An O atom (bonded to 1 In, 1 Ga and 2 Zn; 2.51 Å from the defect) at an O vacancy holding one H (charge -1; as H on metal; the missing O was bonded to 2 In and 2 Zn; nearest metals Zn at 1.8 Å, In at 1.9 Å, In at 1.9 Å, Zn at 2.5 Å and Zn at 3.1 Å) in amorphous InGaZnO_x (In/Ga/Zn molar ratio 5/1/6) was studied in r²SCAN (remark: not checked against measurements; a learned potential made the glass; the structure isn't a minimum in HSE06; metals trap two of the electrons, and in HSE06 such forms are almost never as stable as charge +1; without the cell's charged background, about 0.2 eV higher per unit of positive charge; with the core hole its sign may differ), where its initial-state oxygen 1s core-electron binding energy minus its mean value in the film without defects equals 0.25 eV and its initial-state ΔBE(O 1s) vs. the same atom without the defect equals 0.11 eV.

Within r2SCAN+rVV10, a gain peak (mostly the symmetric C-H stretch of CH3 bonded to N) in the infrared difference spectrum (after less before, reacting groups only, field normal to the surface, 20 cm-1 line width) of the step Zr-O-H* + Hf(NMe2)4 → Zr-O-Hf(NMe2)3* + HNMe2 (earlier: ZrCl4 binds at O-H and loses Cl as HCl, then H2O replaces the grafted group's Cl with OH, releasing HCl (three times)) on (101) surface of α-cristobalite SiO2 with 4.9 Q³ silanols/nm² (A_cell = 1.6 nm²) (remark: not checked against measurements; the product may have lower forms) is found to have an IR intensity gain per cell, expressed as a single line of equal peak height of 180 km/mol.

An Al atom (in C4H10AlO; bonded to O and C, and to 2 O of the surface) of the adsorbed product of the step O-H* + AlMe2(OiPr) → O-AlMe(OiPr)* + CH4 on a-HfO2 with OH coverage of 6.7 nm⁻² (at a coverage of 0.84/nm²) was studied in r2SCAN on r2SCAN+rVV10 geometries (remark: one small patch, and a learned potential made the glass; the product may have lower forms), where its net Bader charge of the aluminum atom in the ground state equals 2.41 e, its final-state Bader charge of Al, including the core-hole charge equals 2.74 e and its number of electrons gained by the adsorbate on core-hole formation from Bader analysis, which overestimates the charge transfer equals 0.30.

F on O's site in amorphous Ga-Zn oxide (Ga:Zn = 2:1) (at an O site originally bonded to Ga at 1.80 Å, Ga at 1.84 Å, Zn at 2.13 Å) was studied in HISS (remark: a learned potential made the glass; not checked against measurements; one site in one model), where its Fermi level, counted upwards from the conduction band minimum, at which the ion takes two electrons and parts into a neutral O vacancy and a distant ion (charge +1) equals -0.48 eV.

gaseous CuCp(OH2) (name: aqua(cyclopentadienyl)copper) was studied in binary-encounter-Bethe (BEB) theory on G0W0 levels//ωB97X-D3(BJ) (remark: not checked against measurements), where its maximum of the total ionization cross section σ_ion(E) for electron collisions equals 19.5 Å² and its peak position of the electron-impact ionization cross section equals 84 eV.

decomposition of adsorbed Ti(CH3)Cl2 to adsorbed TiCl2 and adsorbed CH3 on N/Ti-terminated TiN(100) was studied in rev-vdW-DF2 (remark: this method puts whole depositions too far uphill), where its ΔE_rxn (species adsorbed separately) equals 0.67 eV.

An O atom (bonded to H and C; donating an H bond to O) of intact adsorbed HCOOH on bare β-Ga2O3(010) (coverage 0.73 per nm²) was studied in HSE06 ΔSCF on r2SCAN+rVV10 geometries (remark: not checked against measurements; the surface is metastable, as it has a lower form; at best metastable, as a reacted form is lower; a bond of the surface opens), where its XPS chemical shift of O 1s vs. O bonded to H and C in the free HCOOH molecule equals -2.98 eV.

Within r²SCAN, an O atom (bonded to 4 In; 3.98 Å from the defect) at an O vacancy (charge 0; the missing O was bonded to 2 In and 2 Zn; nearest metals Zn at 1.6 Å, Zn at 1.8 Å, In at 1.8 Å, In at 2.5 Å and Zn at 3.7 Å) in amorphous In-Ga-Zn oxide (In:Ga:Zn = 3:1:1) (remark: such values missed their lab check; a learned potential made the glass) is found to have a ¹⁷O quadrupolar coupling constant C_Q of 2.65 MHz and an electric-field-gradient (EFG) asymmetry η of 0.38.

monolayer H-terminated Ge(111) (one H per top Ge atom) after uptake of a further 1.6 H atoms per nm² (A = 1.25 nm² per surface cell) was studied in rev-vdW-DF2//r2SCAN+rVV10 (remark: a rebuilt layer, which a real surface needn't reach; r2SCAN+rVV10 missed its lab check on level shifts), where its change in vacuum level on surface modification, aligned to the potential in the slab interior equals 0.11 eV.

interstitial C near the interface of SiO2 on 4H-SiC(11-20) (0.7 Å into the 4H-SiC from interface 2, bonded to 1 C + 3 Si at charge +2, bonded to 1 C + 3 Si at charge -2, Fermi level at the VBM of 4H-SiC, against graphite) was studied in HSE06 (remark: one site in one model; not converged with the cell's size; its depth differs with its charge; not checked against measurements), where its defect formation energy in charge state +2 equals 0.18 eV.

Within DD-RSH-CAM + a hydrogenic model with r2SCAN's band mass, Se_P in ordered In0.25Al0.75P (P-43m, no. 215) (ordered phase of the alloy) (remark: this method missed its lab check) is found to have a transition level ε(0/+) measured from the VBM of 2.47 eV and a transition level ε(0/+) measured down from the CBM of 0.08 eV.

Within PBEsol on HSE06 geometries, a nearest-neighbor F_O–Al_Ti pair in rutile TiO2 (P4_2/mnm, no. 136) (charge -1, spin 1/2, about C1 symmetry, nucleus: O with 1 Al at 1.88 Å and 2 Ti at 1.89 to 1.98 Å, 1.98 Å from the atom with the most spin) is found to have a ¹⁷O hyperfine coupling (Axx + Ayy + Azz)/3 of 1.28 MHz, a ¹⁷O anisotropic HFCC A_aniso (A∥ = A_iso + 2A_aniso) of 0.43 MHz, a ¹⁷O quadrupole coupling constant of 1.54 MHz and a spin density integrated over the atom's Voronoi cell of -0.004 electrons.

the product-side complex on the gas-phase ligand-exchange pathway from HfH2Cl2 + SiH4 to HfH3Cl + SiH3Cl (spin-zero state) was studied in PW6B95-D3(BJ)//ωB97X-D3(BJ) (remark: not checked against measurements), where its relative enthalpy ΔH at 298 K (isolated reactants taken as zero) equals 89.8 kJ mol⁻¹.

An ordered monolayer of the thiol C12H10S (R-SH → RS* + ½ H2, R = biphenyl-4-yl) on clean Ta(110) single-crystal surface (4.35 × 10¹⁴ molecules/cm², 2 per cell) was studied in rev-vdW-DF2 (remark: this kind of calculation missed its lab check), where its monolayer thickness (top atom of the uncoated surface to top atom of the molecules, excluding H) equals 10.3 Å.

Within HSE06 ΔSCF on r2SCAN+rVV10 geometries, a Cl atom (in ClF, which has no bond to the surface; bonded to F) of reacted ClF3 (split into ClF (with no bond to the surface) and 2 × F (on Si)) on H-terminated 4H-SiC(0001) (one H per surface Si) (at a coverage of 1.02/nm²) (remark: other products may be lower; less sure, as electrons probably drifted into a level that the hole pulls down; a charge-transfer final state, so the main line may lie higher) is found to have a BE(Cl 2p3/2) relative to E_vac of the surface prior to adsorption (single-line experimental calibration) of 205.26 eV.

TaCl5 adsorbed on bare Si0.5Ge0.5(100), with buckled dimers (p(2×2)) (coverage 0.82 per nm², intact) was studied in ωB97M-V//r2SCAN+rVV10 (remark: the same calculation in r2SCAN+rVV10 missed its lab check; partly dissociated, with a bond stretched by over 18%; one random arrangement of the alloy), where its adsorbate binding energy Eb (more negative = stronger binding) equals -2.32 eV.

Within r²SCAN, Ga on As's site near the interface of Al2O3 on cation-terminated In0.5Ga0.5As(001) (7.9 Å into the In0.5Ga0.5As from interface 2, the lower cation-terminated (001) face of In0.5Ga0.5As against Al2O3, at a site bonded to 2 Ga + 2 In, Fermi level at the VBM of In0.5Ga0.5As, against α-Ga and grey As) (remark: one site in one model; not converged with the cell's size; not checked against measurements) is found to have a defect formation energy in charge state +2 of 2.78 eV.

H3PO4-mediated aqueous Si–O bond hydrolysis in the Si(OH)3-OSi(NH2)3 cluster model of SiO_xN_y (3 extra explicit H2O, [etchant] = 1 M, associative alternative to the lowest pathway found) was studied in ωB97M-V/C-PCM//B3LYP-D4 (remark: this method missed its lab check), where its Gibbs energy of activation at 25 °C taken as the largest increase from the reactants or any preceding minimum equals 87.4 kJ mol⁻¹.

an Pb atom inserted into amorphous Si3N4 (in the 0 charge state, mean over the most stable site of each cell) was studied in DD-PBE0 on r2SCAN geometries (remark: not checked against measurements; a learned potential made the glass; the guest binds to a flaw of the glass in some cells), where its solution energy relative to a free Pb atom equals -1.07 eV.

HfO2 (orthorhombic, Pca21, polar) with 3.12% of the anions replaced by Se (σ = 0, Hf32O62Se2 simulation cell, monodomain, direction 1 = longest axis, direction 3 = +P defined from the fluorite structure) was studied in r2SCAN+rVV10 (remark: not checked against measurements), where its stiffness coefficient C11 equals 391 GPa, its stiffness coefficient C22 equals 363 GPa, its stiffness coefficient C33 equals 357 GPa, its stiffness coefficient C23 equals 129 GPa, its stiffness coefficient C13 equals 116 GPa and its stiffness coefficient C12 equals 170 GPa.

Intact adsorbed HfCl4 on uncovered (111) face of palladium (at a coverage of 0.95/nm²) was studied in r2SCAN on r2SCAN+rVV10 geometries, where its Φ (with adsorbate) equals 5.86 eV.

Within PW6B95-D3(BJ)//ωB97X-D3(BJ), an intermediate of the gas-phase ligand exchange Ir(acac)(cod) + Al(CH3)2Cl → Ir(cod)Cl + Al(acac)(CH3)2 (singlet, with both the old and the new bonds; acac: acetylacetonate, cod: 1,5-cyclooctadiene) (remark: not checked against measurements) is found to have a relative enthalpy ΔH at 298 K (isolated reactants taken as zero) of -92.8 kJ mol⁻¹.

SiCl4 on Si-terminated C54 TiSi2(111) with preadsorbed CH3CH(CH3)O (3.7 nm⁻²) (lateral cell area: 1.36 nm²) was studied in optB88-vdW//rev-vdW-DF2 (remark: the same calculation in rev-vdW-DF2 missed its lab check on clean surfaces; the surface itself rearranges), where its adsorption energy ΔE_ads (exothermic negative) equals -0.68 eV and its change in adsorption energy relative to the clean surface (positive = weaker binding) equals -0.19 eV.

One impact of a neutral 5 eV H atom on bare a-InGaZnO4 (incidence along the normal, b = 1.69 Å to O at the top and b = 0.10 Å to In at depth 1.2 Å below the top, aimed 0.1 Å from the highest In atom, slab at 0 K, depths referenced to the host's highest atom, positive below, negative above) was studied in r2SCAN molecular dynamics (remark: one trajectory, not a mean; a learned potential made the glass), where its projectile's kinetic energy 0.3 fs into the simulation equals 5.04 eV, its projectile's kinetic energy 2.3 fs into the simulation equals 5.08 eV, its projectile's kinetic energy 4.3 fs into the simulation equals 5.12 eV, its projectile's kinetic energy 6.4 fs into the simulation equals 4.43 eV, its projectile's kinetic energy 8.6 fs into the simulation equals 0.04 eV and its projectile's kinetic energy 10.2 fs into the simulation equals 3.16 eV.